DD-PBE0 on HSE06 geometries predicts that a defect pair of a substitutional Cd impurity at the Ga site and a substitutional F impurity at the N site in α-GaN (charge 0, spin 1/2, about C1 symmetry, nucleus: Ga with 3 N at 1.94 to 1.96 Å, with the most spin) (remark: this charge is never the stable one; the isotropic part lacks core polarization) has an isotropic ⁶⁹Ga hyperfine coupling a of 1572 MHz and an axial ⁶⁹Ga hyperfine coupling b (A∥ = a + 2b) of 72.9 MHz.